First-principles data

We ran r2SCAN+rVV10 on the reaction Si-Si + H2 → Si-H + H-Si of one molecule with one Si-Si bond in hydrogenated amorphous silicon-carbon alloy (a-SiC:H) with 42 at.% H (model composition Si40C44H60) (at one 2.4 Å bond picked as typical, with the attacked Si bonded to 3 C and 1 Si, and the leaving Si to 1 H, 1 C and 2 Si at angles of 106°, 107° and 115° to the bond) (remark: the glass is a bond-switching model; other bonds change too; the highest of 2 saddles; a higher saddle may lie on the way) and found that its zero-point energy correction to the transition-state energy relative to the free gas and the empty glass is 0.11 eV.

We ran r2SCAN+rVV10 on the reaction Al-N + NH3 → Al-NH2 + H-N of one molecule with one Al-N bond in AlN glass (for one 1.84 Å Al–N linkage taken as typical, its attacked Al having 4 bonds to N and its outgoing N bridging 4 Al at 85°, 126° and 129° to the linkage) (remark: a learned potential made the glass; other bonds change too; the attacked bond doesn't fully break; includes a lasting rearrangement of the glass) and found that its zero-point energy correction to the transition-state energy relative to the free gas and the empty glass is 0.01 eV and its ΔE_ZPE for the reaction (starting from the free gas and the empty glass) is 0.12 eV.

We ran r2SCAN+rVV10 on the reaction O-H* + MoCp2H2 → O-MoH2(C5H5)* + CpH (MoCp2H2 = bis(cyclopentadienyl)dihydridomolybdenum) on methylated amorphous SiO2 with 2.8 Si-CH3/nm² and 1.4 OH/nm² (model of SiOCH) (lateral cell area: 1.45 nm²) (remark: one patch of a glass that a learned potential made; the slab may have a lower form) and found that its zero-point energy correction to the transition-state energy relative to the separated reactants is 0.02 eV.

When the reaction Y-O + H2O → Y-OH + H-O of one molecule with one Y-O bond in Y2O3 glass (at one 2.27 Å bond picked for a low product and as typical, with the attacked Y bonded to 7 O, and the leaving O to 4 Y at angles of 93°, 123° and 133° to the bond) is calculated with r2SCAN+rVV10 (remark: a learned potential made the glass; other bonds change too; the attacked bond doesn't fully break), the zero-point energy correction to the transition-state energy relative to the free gas and the empty glass is 0.01 eV and the ΔE_ZPE for the reaction (starting from the free gas and the empty glass) is 0.09 eV.

We ran r2SCAN+rVV10 on the reaction N-H* + HfCl4 → N-HfCl3* + HCl (first ligand exchange) on θ-TaN(0001), with a full layer of NH in the places of the next N (0.89 nm² slab cell) and found that its zero-point energy correction to the transition-state energy relative to the separated reactants is -0.13 eV and its change in zero-point energy from the separated reactants to the separated products is -0.12 eV.

We ran r2SCAN+rVV10 on the reaction Si-O + HF → Si-F + H-O of one molecule with one Si-O bond in Hf2Si2O5N2 glass (at one 1.64 Å bond picked for a low transition state and for a low product, with the attacked Si bonded to 3 O and 1 N, and the leaving O to 1 Si and 2 Hf at angles of 90° and 138° to the bond) (remark: a learned potential made the glass; other bonds change too; rough, as the saddle's unstable mode wasn't resolved; the attacked bond doesn't fully break) and found that its zero-point energy correction to the transition-state energy relative to the free gas and the empty glass is 0.01 eV.

We ran r2SCAN+rVV10 on the ligand transfer O* + MoF6 → O-MoF5* + F*, which hands F to a top Ga atom (originally bonded to 3 O) on bare β-Ga2O3(010) (1.37 nm² cell) (remark: the surface is metastable, as it has a lower form) and found that its zero-point energy correction to the transition-state energy, relative to the separated reactants is 0.05 eV and its reaction ZPE change, ΔZPE_rxn (product minus separated reactants) is 0.04 eV.

We ran r2SCAN+rVV10 on the reaction Hf-O + CH3OH → Hf-OCH3 + H-O of one molecule with one Hf-O bond in HfO2 glass (site: one bond selected for low TS energy, length: 2.4 Å, attacked Hf neighbours: 6 O, leaving O neighbours: 4 Hf, angles to the bond at O: 88°, 122°, 132°) (remark: a learned potential made the glass; other bonds change too; the attacked bond doesn't fully break) and found that its zero-point energy correction to the transition-state energy relative to the free gas and the empty glass is 0.02 eV and its ΔE_ZPE for the reaction (starting from the free gas and the empty glass) is 0.13 eV.

When the reaction Si-CH3 + H2S → Si-SH + CH4 of one molecule with one Si-CH3 bond in hydrogenated a-SiCN containing 39 atom % H (Si36N22C28H54 supercell) (for one 1.87 Å Si–C bond selected for low product energy, attacked Si coordinated by 2 N and 2 C, leaving C by 3 H and 1 Si, at 109°, 110° and 114° to the breaking bond) is calculated with r2SCAN+rVV10 (remark: the glass is a bond-switching model; other bonds change too), the zero-point energy correction to the transition-state energy relative to the free gas and the empty glass is -0.02 eV.

When the reaction P-O + H2O → P-OH + H-O of one molecule with one P-O bond in phosphorus-doped oxide (PSG) with 1 P per 8 Si (Si32P4O74 cell) (single representative site, bond length 1.54 Å, bond angle 157° at the leaving O, nearest neighbors 4 O for the attacked P and 1 P and 1 Si for the leaving O) is calculated with r2SCAN+rVV10 (remark: the glass is a bond-switching model; the highest of 2 saddles; the H passes by way of another atom; a higher saddle may lie on the way), the zero-point energy correction to the transition-state energy relative to the free gas and the empty glass is 0.01 eV.

When the reaction Si-N + H2O → Si-OH + H-N of one molecule with one Si-N bond in H-containing amorphous SiBCN (8 at.% H, simulated as Si28B24N54C8H10) (at one representative 1.74 Å Si–N bond, attacked Si coordinated by 4 N, leaving N by 1 B and 2 Si at 116° and 121° to that bond) is calculated with r2SCAN+rVV10 (remark: the glass is a bond-switching model; other bonds change too; this glass's gap and easiest reactions may be those of defects; the attacked bond doesn't fully break), the zero-point energy correction to the transition-state energy relative to the free gas and the empty glass is -0.01 eV and the ΔE_ZPE for the reaction (starting from the free gas and the empty glass) is 0.13 eV.

We ran r2SCAN+rVV10 on the reaction Ta-N + H2O → Ta-OH + H-N of one molecule with one Ta-N bond in amorphous Ta3N5 (at one 1.93 Å bond picked for a low transition state and for a low product, with the attacked Ta bonded to 6 N, and the leaving N to 2 Ta at an angle of 145° to the bond) (remark: a learned potential made the glass; other bonds change too; the attacked bond doesn't fully break) and found that its zero-point energy correction to the transition-state energy relative to the free gas and the empty glass is -0.01 eV and its ΔE_ZPE for the reaction (starting from the free gas and the empty glass) is 0.11 eV.

We ran r2SCAN+rVV10 on the reaction Hf-O + HCl → Hf-Cl + H-O of one molecule with one Hf-O bond in HfSiO4 glass (at one representative 2.11 Å Hf–O bond, attacked Hf coordinated by 6 O, leaving O by 1 Si and 2 Hf at 92° and 135° to that bond) (remark: a learned potential made the glass; the attacked bond doesn't fully break) and found that its zero-point energy correction to the transition-state energy relative to the free gas and the empty glass is 0.06 eV.

We ran r2SCAN+rVV10 on the reaction Mg-O + H2O → Mg-OH + H-O of one molecule with one Mg-O bond in MgSiO3 glass (at one 3.04 Å bond picked as typical, with the attacked Mg bonded to 5 O, and the leaving O to 2 Si at angles of 77° and 149° to the bond) (remark: a learned potential made the glass; other bonds change too; the attacked bond doesn't fully break; counted from a lower form of the glass) and found that its zero-point energy correction to the transition-state energy relative to the free gas and the empty glass is 0.07 eV and its ΔE_ZPE for the reaction (starting from the free gas and the empty glass) is 0.10 eV.

We ran r2SCAN+rVV10 on the reaction F* + H2 → H* + HF on TiN(111), with a full layer of F in the places of the next N (0.93 nm² cell) and found that its zero-point energy correction to the transition-state energy relative to the separated reactants is 0.11 eV.

We ran r2SCAN+rVV10 on the reaction Si-N + H2O → Si-OH + H-N of one molecule with one Si-N bond in hydrogenated amorphous silicon nitride (SiN:H) with 20% H (modelled as Si44N62H26) (at one 1.8 Å bond picked as typical, with the attacked Si bonded to 4 N, and the leaving N to 3 Si at angles of 113° and 140° to the bond) (remark: the glass is a bond-switching model; the attacked bond doesn't fully break; includes a lasting rearrangement of the glass) and found that its zero-point energy correction to the transition-state energy relative to the free gas and the empty glass is -0.01 eV and its ΔE_ZPE for the reaction (starting from the free gas and the empty glass) is 0.16 eV.